{"formula": "Ge15Sb15Se70 glass", "xc": "r2SCAN+rVV10", "remark": "a learned potential made the glass", "material density [g/cm³]": 4.548, "Young modulus [GPa]": 14.2, "CN_avg": 2.50, "bond length averaged over all bonds [Å]": 2.474, "formation energy per atom [eV/atom]": -0.149}
{"formula": "non-crystalline B14Co60Si7Ti19", "xc": "DFT-r2SCAN", "remark": "a learned potential made the glass", "material density [g/cm³]": 7.230, "CN_avg": 12.2, "bond length averaged over all bonds [Å]": 2.497, "formation energy per atom [eV/atom]": -0.180}
{"formula": "Si0.05C0.9N0.05 glass (2.710 g/cc)", "xc": "r2SCAN+rVV10", "remark": "a learned potential made the glass", "Young modulus [GPa]": 385, "CN_avg": 3.29, "bond length averaged over all bonds [Å]": 1.510, "formation energy per atom [eV/atom]": 0.534, "pressure [GPa]": 5.2}
{"formula": "Ge8Se59Te33 glass", "xc": "r2SCAN with HSE06's shift", "remark": "a learned potential made the glass", "real part of the refractive index at 1550 nm": 3.408}
{"formula": "Ge0.25Se0.75 glass", "xc": "DFT-r2SCAN", "remark": "a learned potential made the glass", "static dielectric constant ε0": 8.15}
{"formula": "amorphous Sn50Ge30W20 oxide", "xc": "r2SCAN with HSE06's shift", "remark": "a learned potential made the glass", "theoretical Tauc bandgap Eg [eV]": 3.62, "real part of the refractive index at 633 nm": 1.881}
{"formula": "Si0.72Al0.28OxNy glass (N/(N+O) = 0.15)", "xc": "r2SCAN with HSE06's shift", "remark": "a learned potential made the glass", "theoretical Tauc bandgap Eg [eV]": 5.90, "real part of the refractive index at 633 nm": 1.589}
{"formula": "amorphous Si53B32P15 oxide", "xc": "r2SCAN with HSE06's shift", "remark": "a learned potential made the glass", "theoretical Tauc bandgap Eg [eV]": 7.83, "real part of the refractive index at 633 nm": 1.480}
{"formula": "non-crystalline Cu10La20Ta19Zr51", "xc": "DFT-r2SCAN", "remark": "a learned potential made the glass", "material density [g/cm³]": 7.997, "CN_avg": 12.1, "bond length averaged over all bonds [Å]": 3.221, "formation energy per atom [eV/atom]": 0.174}
{"formula": "amorphous Si80B12Al8 oxide", "xc": "DFT-r2SCAN", "remark": "a learned potential made the glass", "static dielectric constant ε0": 4.02}
{"formula": "Ge5Se70Te25 glass", "xc": "r2SCAN+rVV10", "remark": "a learned potential made the glass", "material density [g/cm³]": 4.708, "Young modulus [GPa]": 14.8, "CN_avg": 2.16, "bond length averaged over all bonds [Å]": 2.490, "formation energy per atom [eV/atom]": 0.0594}
{"formula": "Ge27In20Se53 glass", "xc": "r2SCAN+rVV10", "remark": "a learned potential made the glass", "material density [g/cm³]": 5.201, "Young modulus [GPa]": 32.8, "CN_avg": 3.22, "bond length averaged over all bonds [Å]": 2.598, "formation energy per atom [eV/atom]": -0.321}